Q: What does LDA give for Hf0.5Zr0.5O2 in the polar orthorhombic phase (space group Pca2_1, No. 29) with uncompensated V_O on 3.12% of O sites (stress-free, one quasi-random Hf16Zr16O62 cell, uniform polarization reversal through the tetragonal structure) (remark: not checked against measurements)?
A: The barrier height for polarization switching is 60.9 meV per formula unit, the end-point energy difference of the switching path (final minus initial) at fixed dopant arrangement is 0.7 meV per formula unit and the Psp (half the switching charge along c) is 59.1 μC cm⁻².

Task: estimate the PBEsol result for wurtzite AlN with B on 8.33% of the cation sites, with the dopants filling adjacent basal planes in turn (stress-free, Al44B4N48 cell, lowest unconstrained path found for polarization reversal in 48 formula units) (remark: not checked against measurements).
Answer: barrier height for polarization switching 88.7 meV per formula unit

Task: estimate the r²SCAN result for Zn_i in AlN (aluminum nitride) (charge +2).
Answer: Zn self-force constant along the softest principal axis 9.4 eV/Å², intermediate principal value of the onsite force-constant tensor Φii of the zinc atom 9.6 eV/Å² and on-site spring constant k_max of zinc in the direction of greatest stiffness 23.3 eV/Å²

Q: What does LC-ωPBE-D3(BJ)/SMD//B3LYP-D4 give for Si-O bond breaking by H2O in the water-solvated Si(OH)2F-OSi(OH)3 cluster model of SiO2 (3 further explicit waters, in pure water, associative path) (remark: this method missed its lab check)?
A: The Δ‡G at 25 °C (greatest increase from the reactants or any preceding local minimum) is 53.0 kJ mol⁻¹ and the base-10 logarithm of the per-bond Eyring rate (s⁻¹) in neat water at 25 °C is 3.5.

Q: What does r²SCAN give for ordinary oxygen site in the vicinity of the interface of amorphous Al2O3 on amorphous InGa3Zn2O8 (5.1 Å into the amorphous Al2O3 from interface 2, total charge +1, reaction: O-H → H on another O, sought towards the channel's middle) (remark: one path at one site in one model; not checked against measurements)?
A: The forward energy barrier is 0.47 eV, the reverse barrier is 1.78 eV and the energy of reaction (final minus initial state) is -1.31 eV.

Q: What does RPBE on rescaled r²SCAN geometries give for F_i in Pt (platinum) in Fm-3m (under 1 bar of F2, if no compound forms) (remark: not checked against measurements; run without spin, though r2SCAN would give the crystal moments)?
A: The log10 of the fluorine solubility (atoms per host atom) at 100 °C is -39.9, the log10 of the fluorine solubility (atoms per host atom) at 400 °C is -23.9 and the log10 of the fluorine solubility (atoms per host atom) at 800 °C is -16.4.

Q: What does LAK + defect scattering theory give for V_Ni in Ni5Al3 in Cmmm (the 2a Ni site, with the a axis shorter than b) (remark: not checked against measurements)?
A: The Δρ0,avg/c in the dilute limit is 15.7 μΩ cm per at.%.

Task: estimate the BEEF-vdW on rescaled rev-vdW-DF2 geometries result for substitutional Ge at a top-layer Al site of the Al-terminated Al3Ta(110) surface (remark: the same calculation in rev-vdW-DF2 missed its lab check on pure metals).
Answer: E_f(Ge_Al) with respect to solid Ge and Al -0.05 eV and energy change on moving the impurity to this site from an equivalent site 5.3 Å below the surface -0.69 eV

Q: What does rev-vdW-DF2 on r²SCAN+rVV10 geometries give for one NH3 molecule in amorphous SiBCN with 8% H (modelled as Si28B24N54C8H10) (at one cell's bottleneck, centred 1.47 Å from the nearest atom of the undisturbed glass, closest contact H to N 1.93 Å) (remark: not checked against measurements; the glass is a bond-switching model; for the intact gas, which may also react with the glass; the gas only turns or shifts at the saddle; counted from a lower form of the glass; a lower path may be missing)?
A: The permeation activation energy EP (maximum along the most favorable pathway through the glass, measured from the free gas) is 2.36 eV and the overall diffusion barrier along the optimal minimum-energy path (MEP) through the glass, referenced to the lowest-energy site is 3.50 eV.

Task: estimate the detailed balance with unit sticking on r²SCAN+rVV10//rev-vdW-DF2 result for (CH3)2NNH2* on Ir(111) (remark: the same calculation in rev-vdW-DF2 missed its lab check on binding energies).
Answer: log₁₀ of the desorption rate coefficient in s⁻¹ at 200 °C -4.1, log₁₀ of the desorption rate coefficient in s⁻¹ at 300 °C -0.2 and log₁₀ of the desorption rate coefficient in s⁻¹ at 400 °C 2.4

Task: estimate the a collision-limit estimate on ωB97M(2)//PBE0-D3(BJ) result for the gas-phase reaction InBr3(NHMe2) → InBr3 + HNMe2 (remark: not checked against measurements).
Answer: upper-limit estimate of log10(k∞ / s⁻¹) at T = 200 °C 2.8, upper-limit estimate of log10(k∞ / s⁻¹) at T = 300 °C 5.6 and upper-limit estimate of log10(k∞ / s⁻¹) at T = 400 °C 7.5

Q: What does r²SCAN+rVV10 give for a (001) superlattice of rock-salt MgO and CaO (2 and 2 cation planes in turn, stress-free, space group P4/nmm, pseudocubic axes a ≤ b) (remark: not checked against measurements)?
A: The unit-cell edge length a is 4.570 Å, the lattice parameter b is 4.570 Å, the c-axis lattice constant is 4.451 Å and the formula unit volume Vfu is 23.24 Å3.

Q: What does r²SCAN give for an O atom (bonded to 3 Ga; 2.53 Å from the defect) at interstitial H (charge -1; as H on metal; nearest metals In at 2.0 Å, Ga at 2.1 Å, In at 2.2 Å, Ga at 2.6 Å and Ga at 3.0 Å) in amorphous oxide with a metal composition of In:Ga:Zn = 2:2:1 (remark: not checked against measurements; a learned potential made the glass; usually not the lowest form at this charge; without the cell's charged background, about 0.2 eV higher per unit of positive charge; with the core hole its sign may differ)?
A: The O 1s BE shift (initial state only) vs. mean O BE of the defect-free film is 0.45 eV and the initial-state O 1s core-level binding energy shift relative to the same atom in the defect-free structure is -0.15 eV.

Q: What does ωB97X-D3(BJ) give for gaseous MoCl2(OH)⁺ (triplet, cation of: dichloro(hydroxo)molybdenum)?
A: The vibrational zero-point energy is 0.414 eV, the smallest harmonic wavenumber is 75 cm⁻¹ and the largest harmonic wavenumber is 3781 cm⁻¹.

Task: estimate the HSE06-D3//r²SCAN+rVV10 result for PH3 adsorbed on fluorinated monoclinic HfO2(-111), with 18.3 F per nm² (coverage 0.76 per nm², intact) (remark: not checked against measurements; the surface is metastable, as it has a lower form; a bond of the surface opens).
Answer: adsorption energy E_ads (negative = exothermic) -0.80 eV

Task: estimate the rev-vdW-DF2//r²SCAN+rVV10 result for AlMe3 adsorbed on the bare (110) surface of InAs (coverage 0.64 per nm², intact) (remark: the same calculation in r2SCAN+rVV10 missed its lab check; counts from the monomer, though the vapour can be largely dimers).
Answer: adsorption energy E_ads (negative = exothermic) -0.99 eV

Task: estimate the DD-PBE0 result for the F_O defect in a-In-Ga-Zn-O with a cation ratio of In:Ga:Zn = 5:1:6 (at an O site originally bonded to Zn at 2.02 Å, Zn at 2.03 Å, In at 2.17 Å, In at 2.19 Å) (remark: a learned potential made the glass; not checked against measurements; one site in one model).
Answer: charge-state transition level (1+/1-) under the CBM -0.34 eV

Task: estimate the PBEsol result for randomly placed interstitial O atoms in WSi2 in I4/mmm (3.2 per 100 lattice sites).
Answer: typical O–O nearest-neighbor distance 4.53 Å, typical interatomic distance from oxygen to the closest tungsten atom 2.05 Å, typical interatomic distance from oxygen to the closest silicon atom 1.79 Å, typical W–W nearest-neighbor distance 3.18 Å, typical interatomic distance from tungsten to the closest silicon atom 2.55 Å and typical Si–Si nearest-neighbor distance 2.58 Å

Q: What does LDA give for wz-AlN with a cation-site Sc concentration of 20.8% (stress-free, one quasi-random Al38Sc10N48 cell) (remark: the same calculation in r2SCAN+rVV10 missed its lab check)?
A: The kt² is 16.0 %.

Q: What does B2GP-PLYP-D3(BJ)//ωB97X-D3(BJ) give for the gas-phase dissociation IrCp(CO)(NMe3) → IrCp(NMe3) + CO (remark: not checked against measurements)?
A: The BDE(0 K) is 3.19 eV.

Task: estimate the ωB97X-D3(BJ) result for gaseous Ga(AsH3)⁺ (singlet, cation of: (arsine)gallium).
Answer: net atomic charge of gallium in the Hirshfeld scheme 0.65 e and Hirshfeld charge on the arsine ligand 0.35 e

Task: estimate the PBEsol result for Ca3Al2Si2 in Immm (r2SCAN structure, axes a < b < c).
Answer: average carrier speed at the Fermi level 4.99 ×10⁵ m/s

Q: What does r²SCAN give for an O atom (bonded to 1 In and 3 Zn; 3.18 Å from the defect) at interstitial H (charge +1; as a hydroxyl; nearest metals Zn at 2.2 Å, Zn at 2.3 Å, In at 2.7 Å, In at 2.8 Å and Zn at 2.9 Å) in In-Zn-O in the amorphous phase (In:Zn at. ratio 1:3) (remark: such values missed their lab check; a learned potential made the glass)?
A: The ¹⁷O QCC (C_Q) is 1.91 MHz and the asymmetry parameter of the nuclear quadrupole interaction is 0.48.

Task: estimate the harmonic transition-state theory on optB88-vdW//rev-vdW-DF2 result for the Mo(NH)(OH)(ad) → Mo(H2O)N(ad) step on the Mo/N termination of β-Mo2N(001) (remark: the same calculation in rev-vdW-DF2 missed its lab check on barriers).
Answer: log10 k_fwd (s⁻¹) at 200 °C -10.3, log10 k_fwd (s⁻¹) at 300 °C -6.1, log10 k_fwd (s⁻¹) at 400 °C -3.2 and log10(k_−1/s⁻¹), reverse step, T = 300 °C 6.3